Computed values

Hf3SSe3Te2 [P3m1, no. 156] | rev-vdW-DF2 | density of states within about 0.2 eV of the Fermi level: 0.245 states/eV per atom
BaCr3O4 [Cmmm, no. 65] | DFT-PBEsol (remark: not the ground state) | density of states within about 0.2 eV of the Fermi level: 0.712 states/eV per atom | spin polarisation near the Fermi level: 59.11 % | largest spin moment on one atom: 3.201 μB